compound & system & functional & remark & core-level Ga 2p3/2 binding energy (from the vacuum level of the adsorbate-free surface, calibrated to one measured line) [eV] \\
\hline
OH-terminated amorphous InGaZnO$_4$ (6.9 OH nm⁻²) & surface Ga atom (bonded to 4 O, and to O of the adsorbate; 2.3 Å below the adsorbate-free surface's top heavy atom) beside intact adsorbed iPrOH, coverage 0.86 per nm² & r2SCAN ΔSCF on r2SCAN+rVV10 geometries & its lab check passed, but had no case like this; one small patch, and a learned potential made the glass; the surface is metastable, as it has a lower form; its calibration, in a metal, may not carry over & 1122.25 \\